PBEsol on HSE06 geometries predicts that the Al_C–N_C center in diamond (carbon) (charge -1, spin 1/2, about Cs symmetry, nucleus: C with 4 C at 1.53 to 1.54 Å, 3.73 Å from the atom with the most spin, mean of 2 alike) has a ¹³C isotropic hyperfine parameter a_iso of 16.3 MHz, a dipolar part of the ¹³C hyperfine interaction, (A∥ − A_iso)/2 of 1.09 MHz and an integrated spin magnetization in the atom's Voronoi volume of 0.011 electrons. DD-PBE0 on HSE06 geometries gives the Be_Si–Be_Si center in 4H-carborundum (No. 186) (4H polytype, charge -1, spin 1/2, on the hexagonal site of Si and the hexagonal site of Si, about C1 symmetry, nucleus: C with 1 Be at 1.80 Å and 3 Si at 1.84 to 1.86 Å, 3.21 Å from the atom with the most spin) a ¹³C isotropic hyperfine parameter a_iso of 13.0 MHz, a dipolar part of the ¹³C hyperfine interaction, (A∥ − A_iso)/2 of 7.02 MHz and an integrated spin magnetization in the atom's Voronoi volume of 0.066 electrons.